Computed values

- B6CrLi2MgP12Re2 (Cm): r2SCAN, from the elastic constants longitudinal elastic wave velocity of the polycrystalline aggregate 7.22 km/s, polycrystalline transverse sound velocity 4.36 km/s, θD from the elastic constants Cij 599 K
- AlBe3CuO5 (R3m): r2SCAN, from the elastic constants longitudinal elastic wave velocity of the polycrystalline aggregate 9.58 km/s, polycrystalline transverse sound velocity 5.53 km/s, θD from the elastic constants Cij 904 K
- beta-KSiH3 (Pnma): r2SCAN, from the elastic constants longitudinal elastic wave velocity of the polycrystalline aggregate 4.21 km/s, polycrystalline transverse sound velocity 2.51 km/s, θD from the elastic constants Cij 326 K
- murdochite (Cu6O8Pb): r2SCAN+U, from the elastic constants longitudinal elastic wave velocity of the polycrystalline aggregate 5.73 km/s, polycrystalline transverse sound velocity 2.66 km/s, θD from the elastic constants Cij 377 K
- Ca4Mn8Na4Sb5Sn3 (P4mm): r2SCAN, from the elastic constants longitudinal elastic wave velocity of the polycrystalline aggregate 3.97 km/s, polycrystalline transverse sound velocity 2.33 km/s, θD from the elastic constants Cij 262 K
- AlBi2Cs3 (P2_1/c): r2SCAN+rVV10, from the elastic constants longitudinal elastic wave velocity of the polycrystalline aggregate 2.01 km/s, polycrystalline transverse sound velocity 1.09 km/s, θD from the elastic constants Cij 100 K
- ZnGa2GeN4 (P-42m): r2SCAN, from the elastic constants longitudinal elastic wave velocity of the polycrystalline aggregate 7.44 km/s, polycrystalline transverse sound velocity 4.21 km/s, θD from the elastic constants Cij 612 K
- PtSSi (P2_13): r2SCAN+rVV10, from the elastic constants longitudinal elastic wave velocity of the polycrystalline aggregate 5.77 km/s, polycrystalline transverse sound velocity 3.28 km/s, θD from the elastic constants Cij 427 K
- BaGa2La2O8Pb (P2_1): r2SCAN, from the elastic constants longitudinal elastic wave velocity of the polycrystalline aggregate 4.79 km/s, polycrystalline transverse sound velocity 2.59 km/s, θD from the elastic constants Cij 345 K
- takedaite (calcium orthoborate): r2SCAN, from the elastic constants longitudinal elastic wave velocity of the polycrystalline aggregate 6.90 km/s, polycrystalline transverse sound velocity 3.52 km/s, θD from the elastic constants Cij 502 K
- CrFKO4Zn (Pna2_1): r2SCAN, from the elastic constants longitudinal elastic wave velocity of the polycrystalline aggregate 4.88 km/s, polycrystalline transverse sound velocity 2.74 km/s, θD from the elastic constants Cij 365 K
- LaRh3O6 (C2/m): r2SCAN, from the elastic constants longitudinal elastic wave velocity of the polycrystalline aggregate 5.74 km/s, polycrystalline transverse sound velocity 3.03 km/s, θD from the elastic constants Cij 415 K
- Ni5O8 (P2/m): r2SCAN+U, from the elastic constants longitudinal elastic wave velocity of the polycrystalline aggregate 5.48 km/s, polycrystalline transverse sound velocity 3.32 km/s, θD from the elastic constants Cij 455 K
- Hf2TaO2N3 (Cmcm): r2SCAN, from the elastic constants longitudinal elastic wave velocity of the polycrystalline aggregate 6.00 km/s, polycrystalline transverse sound velocity 3.13 km/s, θD from the elastic constants Cij 433 K
- BeGaBO4 (R3): r2SCAN, from the elastic constants longitudinal elastic wave velocity of the polycrystalline aggregate 9.00 km/s, polycrystalline transverse sound velocity 4.83 km/s, θD from the elastic constants Cij 771 K
- MgCo2O4 (Fd-3m): r2SCAN, from the elastic constants longitudinal elastic wave velocity of the polycrystalline aggregate 7.94 km/s, polycrystalline transverse sound velocity 4.01 km/s, θD from the elastic constants Cij 627 K
- AgAs5Ga2Si2 (C2): r2SCAN, from the elastic constants longitudinal elastic wave velocity of the polycrystalline aggregate 5.06 km/s, polycrystalline transverse sound velocity 2.87 km/s, θD from the elastic constants Cij 335 K
- Cs2GePb (P-42c): r2SCAN, from the elastic constants longitudinal elastic wave velocity of the polycrystalline aggregate 1.87 km/s, polycrystalline transverse sound velocity 0.98 km/s, θD from the elastic constants Cij 90 K
- Mg4NiO5 (P6_3/mmc): r2SCAN+U, from the elastic constants longitudinal elastic wave velocity of the polycrystalline aggregate 8.99 km/s, polycrystalline transverse sound velocity 5.45 km/s, θD from the elastic constants Cij 852 K
- O2Si7Y2 (R-3m): r2SCAN, from the elastic constants longitudinal elastic wave velocity of the polycrystalline aggregate 7.49 km/s, polycrystalline transverse sound velocity 4.40 km/s, θD from the elastic constants Cij 547 K